Calculated properties

1. Cd4GeSe6 [Cc]: strained cells' stresses (r²SCAN) longitudinal elastic constant cl (input to AMSET) 57 GPa
2. Ru2SeS3 [P21]: strained cells' stresses (r²SCAN+rVV10) longitudinal elastic constant cl (input to AMSET) 344 GPa
3. ZnBe3Te4 [P-43m]: strained cells' stresses (r²SCAN+rVV10) longitudinal elastic constant cl (input to AMSET) 108 GPa
4. Ca4SrO5 [C2/m], temperature: 300, carriers: electrons, doping: 19: DFT-r2SCAN longitudinal elastic constant cl (input to AMSET) 210 GPa
5. potassium monouranate [I4/mmm]: strained cells' stresses (r²SCAN) longitudinal elastic constant cl (input to AMSET) 108 GPa
6. Nb3TiO6 [R-3]: strained cells' stresses (r²SCAN+U) longitudinal elastic constant cl (input to AMSET) 269 GPa
7. zinc monosulfide [P6_222]: strained cells' stresses (r²SCAN+rVV10) longitudinal elastic constant cl (input to AMSET) 149 GPa
8. Hg2GeSe4 [I-4]: strained cells' stresses (r²SCAN+rVV10) longitudinal elastic constant cl (input to AMSET) 61 GPa